First-principles data

bixbyite Y$_2$O$_3$, Al at the Y position next to Al at the Y position, charge -1, spin 1/2, on the Y site with 6 O at a mean 2.28 Å and the Y site with 6 O at a mean 2.28 Å, about C1 symmetry, nucleus: Al with 4 O at 1.81 to 1.89 Å, part of the defect, 6.27 Å from the atom with the most spin
functional: DD-PBE0 on HSE06 geometries
remark: the isotropic part lacks core polarization
isotropic ²⁷Al hyperfine coupling a: 0.34 MHz
axial ²⁷Al hyperfine coupling b (A∥ = a + 2b): 0.05 MHz